Task: estimate the LDA result for ordered AlAs0.5Sb0.5 (P-4m2) (+1.5% biaxial strain parallel to (001)).
Answer: electron band mass 0.10 m₀